| formula | symmetry | case | theory | remark | result |
|---|---|---|---|---|---|
| amorphous Al2O3 with 7.2×10¹⁴ OH/cm² | - | reaction Ru(C6H6)(chd) → Ru(C6H6)* + chd (with further changes of bonds; Ru(C6H6)(chd) = (benzene)(1,3-cyclohexadiene)ruthenium), supercell area of 1.11 nm² | rev-vdW-DF2//r2SCAN+rVV10 | r2SCAN+rVV10 missed its lab check on barriers; a lower path may exist; crowded by its periodic images; includes a surface proton's move; one patch of a glass that a learned potential made; other bonds change too; the slab has a lower form | activation barrier relative to the adsorbed state 2.05 eV |
| In-Ga-Zn oxide (amorphous, 10:1:1 metal atomic ratio) | - | O atom (bonded to 3 In and 1 Ga at 1.88 to 2.23 Å), defect-free, melt-quenched sample 4 | r2SCAN | such values missed their lab check; a learned potential made the glass | ¹⁷O quadrupole coupling constant (C_Q) -2.94 MHz; asymmetry parameter η of the electric field gradient tensor 0.21 |
| Ni2Al3 | P-3m1, trigonal | substitutional Al on the Ni sublattice paired with a single Ni vacancy | PBEsol | the same calculation in r2SCAN missed its lab check on diffusion in compounds; a lower path may exist | migration barrier perpendicular to the c axis 2.16 eV; basal-plane diffusion activation energy Q, E_f + Em, stoichiometric composition at 300 °C 3.21 eV; Em (⊥ c) from the lowest metastable minimum on the path 1.98 eV; migration energy Em (∥ c) 2.63 eV; defect formation energy plus migration barrier along the c axis, stoichiometric crystal at 300 °C 3.68 eV |
| SnF4 bulk phase | I4/mmm | etch reaction SnF4(s) + 2 pyridine(g) → SnF4(py)2(g) (py = pyridine) | ωB97M-V//r2SCAN+rVV10 | only r2SCAN+rVV10 has a lab check's verdict | overall energy of reaction per atom etched -0.66 eV |
| Si | Fd-3m | Bi on Si's site at the extrinsic stacking fault on (111), charge 0, with its carrier, as in a heavily doped crystal | r2SCAN (VASP) | - | defect relaxation volume away from the fault, in the bulk-like region 13.4 Å³ |
| a-Si3N4 with 4.3 NH2/nm² and 4.3 NH/nm² | - | reaction NH2* + iPrOH → OiPr* + NH3 (iPrOH = isopropanol), supercell area of 1.16 nm² | ωB97M-V//r2SCAN+rVV10 | r2SCAN+rVV10 missed its lab check on barriers; its edge-sharing tetrahedra may be unusually reactive; one patch of a glass that a learned potential made; the slab has a lower form | activation barrier relative to the adsorbed state 1.72 eV; transition-state level, with the zero of energy at the separated reactants 0.83 eV |
| CH3NH2 adsorbed on Al-terminated θ-CuAl2(001) | - | - | rev-vdW-DF2 | - | adsorption-induced change in zero-point energy 0.08 eV; adsorbate net charge from Bader charge analysis -0.10 e; change in work function due to adsorption of one adsorbate per 1.46 nm² -0.61 eV; highest-frequency harmonic mode of the adsorbate 3350 cm-1 |
| aluminium antimonide (AlSb) | - | W at an interstitial site | r2SCAN+rVV10 | - | dNN(W–Al) at q = +2 2.66 Å |